Simulation summary

HSE06 on r2SCAN geometries run on BN (F-43m), Ga on B's site at the perfect screw dislocation, Burgers vector 1/2⟨110⟩, line along ⟨110⟩, lowest core structure found, one defect per 10.2 Å of line (remark: the same calculation in r2SCAN missed its lab check in Si) finished: binding energy to the dislocation (positive = attractive) at a Fermi level 1.71 eV above the VBM = 1.08 eV, binding energy to the dislocation (positive = attractive) at a Fermi level 4.51 eV above the VBM = 1.34 eV